Formula	Space group	System	Functional	Remark	Result
Zr$_{3}$Ti$_{3}$GaSb$_{2}$	P$\bar{6}$2m, #189	-	r2SCAN meta-GGA	-	enthalpy of formation -0.73 eV atom⁻¹
LaSeCl	Pnma	(100) surface, 11.3 Å film	DFT (PBEsol)	-	surface energy σ 0.71 J/m2
TiFeP	P$\bar{6}$2m, #189	$\mathrm{Se_{P}}$ (next to 3 Fe and 6 Ti), 1 in 9	DFT-LDA	doubtful: it includes the strain energy of another functional's geometry	substitution energy 1.39 eV
FeCo3Ni8	P-31m	(10-10) surface, 7.4 Å film	HSEsol	doubtful: it includes the strain energy of another functional's geometry	surface energy σ 2.10 J/m2
stannite Cu2HgSiTe4	I-42m	Sn substituting for Te, 1 in 16	r2SCAN meta-GGA	-	lattice constant a 6.133 angstrom; unit cell dimension c 11.93 angstrom; mean distance between the dopant and its 4 nearest neighbours 2.632 angstrom; per-atom volume change ΔV/V$_{0}$ 0.105 %
La3Rh2In3	P-62m	(10-10) surface, 19.8 Å film	r2SCAN meta-GGA	-	electron work function 2.54 eV
Zr6C3N2	C2/m	(110) surface, 14.1 Å film	r2SCAN meta-GGA	-	surface energy σ 2.56 J/m2
HfPtNiIn(110) surface	F$\bar{4}$3m, #216	11.3 Å film	MS-PBEl	doubtful: it includes the strain energy of another functional's geometry	surface energy σ 1.45 J/m2
Cs2SiH2F4	C2/m	-	HSE06 hybrid DFT	doubtful: it includes the strain energy of another functional's geometry	enthalpy of formation -2.26 eV atom⁻¹
Pt$_{11}$In$_{5}$	P2/m, #10	-	r2SCAN meta-GGA	-	electronic density of states near the Fermi level (within about 0.4 eV) 0.415 states/eV per atom
MgZn4Se5	I-4	(100) surface, 9.0 Å film	r2SCAN meta-GGA	-	surface energy σ 0.80 J/m2
Fr4AuCl3	Cmmm	neutral Fr interstitial, 32-atom cell, from the pure elements	r2SCAN+D4	-	formation energy 1.50 eV
HfTi$_{2}$N$_{2}$(010) surface	Immm, #71	8.2 Å film	HSE06 hybrid DFT	doubtful: it includes the strain energy of another functional's geometry	surface energy σ 1.95 J/m2
SnGe$_{2}$(001) surface	I4$_{1}$/amd, #141	9.0 Å film, hydrogen-capped	HISS	-	calculated electronic band gap 1.35 eV
Rb$_{2}$K$_{4}$SbBi	P$\bar{6}$m2, #187	-	BEEF-vdW	-	polycrystalline shear modulus in the Voigt-Reuss-Hill approximation 4.14 GPa; VRH Young's modulus 10.87 GPa; elastic constant C$_{11}$ 16.72 GPa; elastic constant C$_{12}$ 10.40 GPa; elastic constant C$_{13}$ 2.46 GPa
ZrRhGa	P$\bar{6}$2m, #189	-	PET-OMat-S (machine-learned potential)	-	enthalpy of formation -0.83 eV atom⁻¹